Simulation summary

[r2SCAN+rVV10] W(110)/LaAlO₃(101̄4) stack: interfacial spacing d = 1.81 Å
[r2SCAN+rVV10] Ta(110)/polar orthorhombic hafnia-structured HfO₂(100) stack: interfacial spacing d = 1.39 Å
[r2SCAN+rVV10] In(101)/Li-ended LiAlO₂(101) stack: interfacial spacing d = 1.89 Å
[r2SCAN+rVV10] Cu(111)/Y-ended YB₂(112̄1) stack: interfacial spacing d = 1.87 Å